Computed values

formula	system	method	remark	Arrhenius activation energy of the reaction from the adsorbed state (250 °C) [eV]	log10 of the rate constant of the reaction from the adsorbed state in s⁻¹ (250 °C)	log10 of the reverse rate constant in s⁻¹ (250 °C)	log10 of the reaction probability per collision (250 °C)
amorphous TiO₂ surface with an OH density of 4.1 nm⁻²	reaction O-H* + TiCl4 → O-TiCl3* + HCl at a full inhibitor layer of (dimethylamino)trimethylsilane (bound by SiMe3(NMe2) + H* → SiC3H9* + C2H7N; 3.4 per nm²), less one molecule per cell,, 1.46 nm² periodic slab, gas held at 10 Pa	transition-state theory on rev-vdW-DF2//r2SCAN+rVV10	not checked against measurements; one patch of a glass that a learned potential made; with estimated vibrations	0.65	6.8	6.9	-4.6